Computed values

According to HSE06, Sn₂Bi₁₀Se₉O₁₂ [Cm, No. 8] (far pair) has a computed widest gap near the Fermi level of 1.093 eV and a computed gap between filled and empty levels of 1.093 eV.

According to HISS, KRhTe₂ [R-3m, No. 166] has a computed widest gap near the Fermi level of 1.243 eV and a computed gap between filled and empty levels of 1.243 eV.

According to LDA, hafnium-site bismuth (site 3 of 4) in Hf₄SnS₇Se₃ [P3m1, No. 156] (1 in 12) has a computed widest gap near the Fermi level of 0.237 eV and a computed gap between filled and empty levels of 0.000 eV.

At the HSE06 level, MgPb₂SnTe₄ [P2/m, No. 10] shows a computed widest gap near the Fermi level of 0.424 eV and a computed gap between filled and empty levels of 0.424 eV.